Computed values

Be2AuTi2 (P4/mbm, tetragonal), (101) surface by DFT (PBEsol) → surface energy γ 2.68 J/m2
Ti6CN (C2, monoclinic) by DFT (r2SCAN) → shear modulus G 39 GPa, modulus of elasticity 106 GPa